Calculated properties

Au5Rb [P6/mmm], DFT-r2SCAN optimised crystal structure / HSE06 + Boltzmann transport with a constant mean free path (remark: the same calculation in r2SCAN missed its lab check) / apparent carrier concentration from the magnitude of the mean Hall coefficient at 295 K 3.16 ×10²² cm⁻³ / Hall mobility per nm of mean free path at 295 K 1.04 cm²/Vs
a-WO3 surface (4.1 OH nm⁻²) representing the native oxide of tungsten, tetrakis(tert-butoxo)hafnium adsorbed, in-plane cell area 1.46 nm² / r2SCAN+rVV10 (remark: not checked against measurements; one patch of a glass that a learned potential made) / energy change on adsorption of the intact molecule (negative if bound) -1.46 eV
an isolated pair of neutral Sr and I atoms, lowest electronic state found, head-on collision, by centre-of-mass energy / scalar-relativistic PBE0 (remark: not checked against measurements) / apsis of the collision at 1000 eV 0.702 Å / apsis of the collision at 3000 eV 0.4939 Å
Al at the Cu(111)/Ru(0001) coincidence interface, area per solute 0.72 nm², surface cell ratio 13:12, relative rotation 16.1°, residual Ru strain -2.7% / -2.7% / PBEsol (remark: the same calculation in r2SCAN missed its lab check; an idealized interface, with no sites tried inside the Ru; the conductor would break within itself first) / free-surface minus interface segregation energy per solute atom (Rice-Wang, negative = embrittling), with the solute on the Cu fracture surface 0.17 eV
the gas-phase dissociative ionization e⁻ + TeS → Te⁺ + S + 2 e⁻ / B2GP-PLYP-D3(BJ)//ωB97X-D3(BJ) (remark: not checked against measurements) / thermochemical threshold at 0 K 12.11 eV
a-HfO2 with a surface OH coverage of 6.7 per nm², reaction [C4H10N]* + HfCp(NMe2)3 → NMe2* + [C4H10N]Hf(C5H5)(NMe2)2 (HfCp(NMe2)3 = (cyclopentadienyl)tris(dimethylamido)hafnium) at a full inhibitor layer of butylamine (bound by BuNH2 + OH* → C4H10N* + H2O; 4.2 per nm²), less one molecule per cell,, 1.19 nm² supercell, gas pressure 10 Pa / transition-state theory on rev-vdW-DF2//r2SCAN+rVV10 (remark: not checked against measurements; from a constrained structure, not a true saddle; in the adsorbed product the ligand only bridges to the surface; one patch of a glass that a learned potential made; the constraint may raise the top; with estimated vibrations) / log10 of the reverse rate constant in s⁻¹ at 250 °C 9.5
a-In–Ga–Zn–O with cation ratio In:Ga:Zn = 3:1:1, In atom (neighbours O at 2.10, 2.11, 2.28 and 2.29 Å; nearest metal Ga at 3.21 Å; 2.12 Å from the defect) with the most spin in its sphere at an O vacancy (charge +1; the missing O was bonded to 4 In; nearest metals In at 2.1 Å, In at 2.2 Å, In at 2.6 Å, In at 2.6 Å and In at 3.7 Å) / LAK on r2SCAN geometries (remark: not checked against measurements; a learned potential made the glass; it may ionize in a larger cell; the isotropic part lacks core polarization; this form is never the stable one in HSE06) / ¹¹⁵In isotropic hyperfine coupling constant 2297 MHz / A_min(¹¹⁵In) (hyperfine principal value of smallest magnitude) 2239 MHz / principal value of A(¹¹⁵In) with the second-largest magnitude 2245 MHz / A_max(¹¹⁵In) (hyperfine principal value of largest magnitude) 2407 MHz
an isolated pair of neutral Ar and Ca atoms, lowest electronic state found, relative to the separate atoms / scalar-relativistic ωB97M-V (remark: not checked against measurements) / interaction energy at a separation of 1.1 Å 67.28 eV / interaction energy at a separation of 1.2 Å 48.45 eV / interaction energy at a separation of 1.3 Å 34.82 eV / interaction energy at a separation of 1.4 Å 25.14 eV / interaction energy at a separation of 1.5 Å 18.08 eV / interaction energy at a separation of 1.6 Å 12.92 eV
substrate-free ZrO2 film with a thickness of 6 cation layers, cut parallel to the (001) plane of the polar Pca21 crystal, ε_biaxial = -1.5%, 1 OH⁻(ads) on P+ and 1 H⁺(ads) on P− per cell of area 26 Å², polar axis ∥ [001] / HSE06 on r2SCAN+rVV10 geometries (remark: not checked against measurements; sensitive to the arrangement of H; the k-mesh can miss a band edge) / electron affinity from the bulk CBM at the positive polar surface 1.96 eV / bulk-based EA of the negatively polarized surface 2.38 eV
4H-SiC [P63mc], P on C's site next to a vacancy of Si, on the hexagonal site of Si and the quasi-cubic site of C, net spin 1 μB at charge 0 and 0 μB at charge -1 / r2SCAN (remark: the same atoms are lower as another defect; the spin is unsure; it has rearranged away from the named sites) / generalized coordinate change ΔQ, charge states 0/-1 6.81 amu^½ Å / largest shift in atomic position between the relaxed 0 and -1 charge states 0.99 Å
a-InGaZnO4, In atom (bonded to 5 O; 3.52 Å from the defect) at interstitial H (charge -1; as H on metal; nearest metals Ga at 1.6 Å, Zn at 1.8 Å, Ga at 2.9 Å, In at 3.0 Å and Ga at 3.2 Å) / r2SCAN (remark: not checked against measurements; a learned potential made the glass; usually not the lowest form at this charge; without the cell's charged background, about 0.2 eV higher per unit of positive charge; with the core hole its sign may differ) / initial-state In 1s binding energy relative to the average for indium in the defect-free film -0.20 eV / In 1s binding energy shift in the initial-state approximation, relative to the same atom without the defect -0.21 eV
diamond cubic Si [Fd-3m], Au on Si's site, charge +1, spin 1, about Cs symmetry, nucleus: Si with 4 Si at 2.34 to 2.37 Å, 3.92 Å from the atom with the most spin / r2SCAN on HSE06 geometries (remark: the ground state is unsure) / net unpaired spin inside the atomic Voronoi polyhedron 0.028 electrons
O_i at the (011) twin boundary in TiSi2 (C54), solute density 3.53 per nm², axis labels chosen so that a < b < c / r2SCAN / shortest O–Si interatomic distance 1.70 Å / shortest O–Ti interatomic distance 2.11 Å / Bader partial charge on the O solute -1.74 e / dilation normal to the GB plane relative to the clean GB 0.18 Å
amorphous Si-O-C network in which 9% of the atoms are C and none are H (model stoichiometry Si42C10O64), one H2 molecule, at one cell's lowest site, centred 3 Å from the nearest atom of the undisturbed glass, closest contacts H to O 2.71 Å and H to O 2.94 Å, at rest / r2SCAN+rVV10 (remark: the glass is a bond-switching model) / net molecular charge (Bader) 0.00 e / molecular bond length 0.747 Å / largest single-atom displacement of the glass network 0.01 Å / distortion energy of the glass matrix 0.00 eV
Σ67 (337)[1-10] symmetric tilt grain boundary in diamond-cubic C / PBEsol (remark: not checked against measurements; a lower structure may exist) / work of separation, W_sep 7.17 J/m2
unimolecular decomposition of CF3CHO(g) to CF3CO(g) and H(g), parent molecule: trifluoroacetaldehyde / ωB97M-V//ωB97X-D3(BJ) (remark: not checked against measurements) / bond cleavage energy at 0 K 3.90 eV
(Al, H) co-doped rutile TiO2 (1 Ti-site Al and 1 interstitial H in 8 f.u.), most stable arrangement found, (110)-oriented film, +2% in-plane biaxial strain, P1 symmetry, axes of the ideal rutile cell, a ≤ b / r2SCAN+rVV10 (remark: not checked against measurements; the cell is polar, so this may be a frozen ferroelectric's response; undoped rutile TiO2 comes out much too soft; includes local shifts around the defects) / formal-charge ionic polarization 15.6 μC/cm2
gadolinium-doped Ga0.75Sc0.25N, hexagonal BN-like polymorph with planarity enforced, 4.17% cation-site doping, fully relaxed, single Ga34Sc12Gd2N48 SQS / LDA (remark: not checked against measurements) / a 3.418 Å / cell parameter c 4.547 Å
hydroxylated α-Al2O3(0001), with 15.3 bridging OH per nm², ordered monolayer of the aminosilane C14H16F17NSi (O-H* + R-SiMe2(NMe2) → O-SiMe2R* + HNMe2, R = 1H,1H,2H,2H-perfluorodecyl), 3.41 molecules per nm², 2 per cell / r2SCAN+rVV10 on rev-vdW-DF2 geometries (remark: this kind of calculation missed its lab check; such changes were mostly too negative) / change in work function after coating, taken as the vacuum-level step with band bending neglected 2.41 eV
Si4O5N2/Si(001), N atom (bonded to 3 Si at 1.70 to 1.72 Å; 4.7 Å from the defect's centre; 3.7 Å into the amorphous Si4O5N2 from the interface) at interstitial H (charge -1; 4.2 Å into the amorphous Si4O5N2 from the interface) in a stack / PBEsol ΔSCF on HSE06 geometries (remark: atoms' shifts narrowly missed their lab check; one small model of the interface) / nitrogen 1s binding energy minus its average over the interior of the amorphous Si4O5N2 lacking the defect -0.27 eV / initial-state (IS) core-level shift ΔE_IS of N 1s, with the mean binding energy inside the defect-free amorphous Si4O5N2 taken as zero -0.45 eV / N 1s CLS, screening part (ref. mean line inside defect-free a-Si4O5N2) 0.18 eV
bond scission of adsorbed CH3C(CH)CHC(C)CH2 that gives CH3C(C)CHC(C)CH2* and H* on ruthenium (10-15) / harmonic transition-state theory on RPBE//rev-vdW-DF2 / log10 of the forward rate constant in s⁻¹ at 200 °C 7.5 / log10 of the forward rate constant in s⁻¹ at 300 °C 8.5 / log10 of the forward rate constant in s⁻¹ at 400 °C 9.2 / log10 of the reverse rate constant in s⁻¹ at 300 °C, per site at unit coverages 1.4
cerium-doped tetragonal ZrO2 (P42/nmc) at 6.25% cation substitution, dopants stacked in consecutive adjacent cation planes normal to the polar structure's b axis, Zr30Ce2O64 supercell, zero stress / HSE06 on r2SCAN+rVV10 geometries (remark: not checked against measurements) / offset of the highest occupied level from that of the polar Pca2_1 phase, aligned at the anions -0.16 eV / conduction-band-minimum shift from the polar Pca21 phase's value, anion-aligned 0.10 eV
a-Si3N4 slab terminated by NH2 (4.3 nm⁻²) and NH (4.3 nm⁻²), reaction N-H* + SiH3(nBu) → N-SiH2(nBu)* + H2 (SiH3(nBu) = butylsilane), 1.16 nm² supercell, gas pressure 10 Pa / transition-state theory on HSE06-D3(BJ)//r2SCAN+rVV10 (remark: r2SCAN+rVV10 missed its lab check on sticking probabilities; its edge-sharing tetrahedra may be unusually reactive; one patch of a glass that a learned potential made; the slab has a lower form) / base-10 logarithm of the per-site net rate in s⁻¹ at 150 °C, assuming no competing reactions -9.7 / base-10 logarithm of the per-site net rate in s⁻¹ at 250 °C, assuming no competing reactions -8.1 / base-10 logarithm of the per-site net rate in s⁻¹ at 350 °C, assuming no competing reactions -7.1 / base-10 logarithm of the per-site net rate in s⁻¹ at 450 °C, assuming no competing reactions -6.3
single nitrogen atom substituted into the niobium lattice 4.6 Å beneath the (110) face, N moves off-site on relaxation / BEEF-vdW on rescaled rev-vdW-DF2 geometries (remark: the same calculation in rev-vdW-DF2 missed its lab check on pure metals) / substitutional incorporation energy (N source: gaseous NH3 minus 3/2 H2, Nb sink: crystalline Nb) 1.01 eV
single iron atom on free-standing graphene with a V2(555-777) defect / rev-vdW-DF2 on r2SCAN+rVV10 geometries (remark: the same calculation in r2SCAN+rVV10 missed its lab check) / binding energy at the global-minimum site with respect to the free atom, positive if bound 1.99 eV / E_TS − E_free atom for penetration through the sheet -0.29 eV / ΔE_min (ref. adatom on pristine sheet) -1.45 eV / saddle-point energy for permeation through the sheet, relative to an adatom on the pristine sheet 0.25 eV
oxygen vacancy in amorphous indium–gallium oxide (In:Ga atomic ratio 1:2) / HISS (remark: a learned potential made the glass; not checked against measurements) / σ over samples of E(+2/0), each charge state at its most stable site 0.16 eV
a-InZnO (In:Zn = 5:1), O atom (bonded to 4 In at 2.18 to 2.26 Å), quenched structure 1, no defects / r2SCAN with semicore states (remark: such values missed their lab check; a learned potential made the glass) / C_Q (e²qQ/h) of ¹⁷O 1.54 MHz
gas-phase abstraction Co(tmeda)Cl2 + CH3 → Co(tmeda)Cl + CH3Cl, tmeda: tetramethylethylenediamine / PBE0-D3(BJ)//ωB97X-D3(BJ) (remark: the same calculation in ωB97M-V missed its lab check on transition metals' reaction enthalpies) / enthalpy change of the reaction at 298 K 65.7 kJ mol⁻¹
the reaction CHNH* → CNH* + H* on Hf/N-terminated HfN(100) / rev-vdW-DF2 (remark: this method missed its lab check; the program warned about an electronic state) / transition-state energy relative to the adsorbed reactant 1.18 eV
fluorite-type cobalt disilicide [Fm-3m], Al incorporated on the Co sublattice / r2SCAN (remark: not checked against measurements) / diagonal component of the isotropic elastic dipole tensor, P_11 = P_22 = P_33 (positive for lattice expansion) 13.0 eV
dissociation step Mo(HCl)(NH)Cl3(ad) → Mo(NH)Cl3(ad) + HCl(ad) on β-Mo2N(001) with mixed Mo/N termination / harmonic transition-state theory on rev-vdW-DF2 (remark: this method missed its lab check on barriers; only an estimate, as no saddle converged) / log10 of the forward rate constant in s⁻¹ at 200 °C 8.7 / log10 of the forward rate constant in s⁻¹ at 300 °C 9.4 / log10 of the forward rate constant in s⁻¹ at 400 °C 10.0
(110) slab in vacuum with 10 cation layers cleaved from bulk rock-salt MgO (space group Fm-3m), 2×2 in-plane cell, uptake of 1 NH3 per face per 50 Å² / r2SCAN+rVV10 / integral adsorption energy per NH3, starting from the uncovered film (negative for exothermic uptake) -2.011 eV